The reaction O-H* + Hf(NMe2)4 → O-Hf(NMe2)3* + HNMe2 (Hf(NMe2)4 = tetrakis(dimethylamido)hafnium) at a full inhibitor layer of tris(dimethylamino)(methyl)silane (bound by SiMe(NMe2)3 + H* → SiC5H15N2* + C2H7N; 1.4 per nm²), less one molecule per cell, on amorphous SiO<sub>2</sub> with 4.1×10¹⁴ OH/cm² (1.45 nm² periodic slab, gas held at 10 Pa) was studied in transition-state theory on rev-vdW-DF2//r2SCAN+rVV10 (remark: not checked against measurements; an upper limit; one patch of a glass that a learned potential made; other bonds change too; the slab has a lower form; with estimated vibrations), where its log10 of the net rate per site in s⁻¹, ignoring competing reactions (150 °C) equals 4.1, its log10 of the net rate per site in s⁻¹, ignoring competing reactions (250 °C) equals 4.1 and its log10 of the net rate per site in s⁻¹, ignoring competing reactions (350 °C) equals 4.0.